Calculated properties

formula & case & method & remark & ΔE‡ relative to the adsorbed reactants [eV] & E(TS) − E(separated reactants) [eV] & back-reaction barrier from the surface-bound products [eV] & overall barrier height including desorption, max(E$_j$ − E$_i$) over all states i and later states j [eV] \\
\hline
(101) face of α-cristobalite (SiO$_2$) bearing 4.9 single silanols (≡Si–OH) per square nanometre & reaction O-SiHCl2* + H2O2 → O-SiCl2(OH)* + H2O (oxidant's insertion; following O-H* + SiHCl3 → O-SiHCl2* + HCl; the grafted Si is bonded to one O of the surface), 1.63 nm² cell & HSE06-D3(BJ)//r2SCAN+rVV10 & not checked against measurements; a lower path may exist & 1.32 & 0.63 & 5.66 & 1.32 \\